Calculations on GaAlSb₂ (space group R3m) (carriers: electrons, level: amset-hse06, length: 16, thickness: 5, oxide: 1, gates: 2, supply: 0.7, off: -8) with DEVSIM, from AMSET on HSE06's bands (remark: with a gap too narrow to bar tunnelling) yield an on-state drain current per unit width of the n-channel device of 1519 μA/μm.
Calculations on PbSn₂O₆ (space group P321) with DEVSIM, from AMSET on HSE06's bands yield an on-state drain current per unit width of the n-channel device of 908 μA/μm.
With DEVSIM, from AMSET on HSE06's bands, we obtain for PbGe₂O₆ (space group P321) (carriers: electrons, level: amset-hse06, length: 40, thickness: 5, oxide: 1.5, gates: 1, supply: 1, off: -10) an on-state drain current per unit width of the n-channel device of 896 μA/μm.